Simulation summary

At the PBEsol level, cubic Laves phase lanthanum dialuminide (at a pressure of 1.5 GPa) shows a volume per atom of 21 A^3/atom.
At the MACE-MPA-0 (machine-learned potential) level, Sn2Hg4Se3Te3 [Cm] shows a lowest zone-centre optic mode frequency (negative when imaginary) of 17.44 cm^-1.
According to PBE, Ta2SiGe [Pmmm] (at 1.5 GPa) has a volume per atom of 16 A^3/atom.
At the LDA level, the cadmium cobalt oxide CdCoO2 [R3m] (remark: not the ground state) shows a volume per atom of 13 A^3/atom.
At the revTPSS level, a sheet of ZrPtSe2Te2 (-1.5% biaxial strain in its plane) (remark: doubtful) shows an ionisation energy of 4.7 eV.
At the PBE0 level, wurtzite beryllium telluride shows a computed Eg of 3.6 eV. Experiment gives BeTe (F-43m) a band gap of 2.8 eV.
At the r²SCAN level, the lanthanum rhodium germanide LaRhGe3 [I4mm] (using the LaRhSi3 cell parameters) shows a near-Fermi-level density of states (DOS, window half-width ≈ 0.2 eV) of 0.291 states/eV per atom.
At the PBE level, Cs4Cu6Te5 [P31m] (+0.8% biaxial strain in the (11-20) plane) shows a volume per atom of 41 A^3/atom.
According to PBE, the strontium zirconium tin oxide Sr2ZrSnO6 [I4/m] ((110) plane strained biaxially by +1%) (remark: doubtful) has a CBM effective mass of 0.46 m_e.
At the PBE level, the Fe-Co-Mn compound Fe2CoMn [Imm2] (remark: doubtful) shows a near-Fermi-level density of states (DOS, window half-width ≈ 0.2 eV) of 1.352 states/eV per atom and an average electron speed at the Fermi level of 2.851 10⁵ m/s.
According to rev-vdW-DF2, Pt2ZnSn [F-43m] (at 16 GPa) has a volume per atom of 16 A^3/atom.
According to PBE, the rubidium lanthanum sulfide RbLaS2 [R-3m] ((0001) plane strained biaxially by +1%) has an elastic strain energy of 1.501 meV/atom and a direction-averaged in-plane stress σip (positive for tension) of 0.813 GPa.
At the PBEsol level, the titanium nickel arsenide TiNi4As2 [P4_2/mnm] (ε_[110] = -1.5%, uniaxial) shows a volume per atom of 12 A^3/atom.
At the r²SCAN level, Sn2SiC [Cm] (using the Ge2SiC cell parameters) shows an average distance from each atom to its closest neighbor of 2.111 Å and a mean first-shell distance ⟨R⟩ for the Sn site of 2.480 Å.
According to r²SCAN, BiOBr (bismuth oxybromide) [Pnma] ((001) plane strained biaxially by +1.5%) has a hole effective mass (harmonic mean over directions) of 1.114 m_e, an elastic strain energy of 2.540 meV/atom and a direction-averaged in-plane stress σip (positive for tension) of 1.174 GPa.
At the PBE+D3(BJ) level, SnPtSe4 [C2/m] (+2.4% biaxial strain in the (100) plane) shows a near-Fermi-level density of states (DOS, window half-width ≈ 0.2 eV) of 0.199 states/eV per atom, an elastic strain energy of 8.840 meV/atom and a direction-averaged in-plane stress σip (positive for tension) of 2.535 GPa.
According to PET-MAD-S 1.6 (machine-learned potential), the tantalum titanium carbide Ta3Ti2C5 [I4/mmm] has a G_VRH of 164.0 GPa, a Young's modulus E in the Hill approximation of 402.9 GPa, an elastic stiffness constant C11 of 457.6 GPa, an elastic stiffness constant C12 of 208.7 GPa, an elastic stiffness constant C13 of 81.85 GPa and an elastic stiffness constant C33 of 568.4 GPa.
At the PW91+U level, InSbNi2O6 [R3] ((0001) plane strained biaxially by -1%) shows a magnetization M of 0.0 μB per atom.
At the PBE+D3(BJ) level, simple cubic Bi [Pm-3m] (remark: doubtful: it includes the strain energy of another functional's geometry) shows an energy relative to the Cmce phase of 3.95 meV/atom.
According to r²SCAN, TaNbSSe3 [P3m1] (remark: doubtful) has a near-Fermi-level density of states (DOS, window half-width ≈ 0.4 eV) of 0.655 states/eV per atom.
At the PBE level, B2 CoAl [Pm-3m] shows a heat of formation of -0.5 eV per atom. Experiment gives it a formation enthalpy of -26.4 kcal/mol (298 K).
According to PBEsol, the cobalt nickel boride CoNiB2 [P2_1/m] (ε_[001] = -1.6%, uniaxial) has a volume per atom of 8 A^3/atom.
According to PBE, the sodium tin molybdenum oxide Na2SnMoO6 [R-3] has a hole effective mass (harmonic mean over directions) of 3.047 m_e, a G_VRH of 51.14 GPa, a Young's modulus E in the Hill approximation of 135.2 GPa, an elastic stiffness constant C11 of 230.5 GPa and an elastic stiffness constant C12 of 81.79 GPa.
According to MACE-MPA-0 (machine-learned potential), the chromium niobium nitride Cr2NbN3 [Immm] has a heat of formation of -0.6 eV per atom.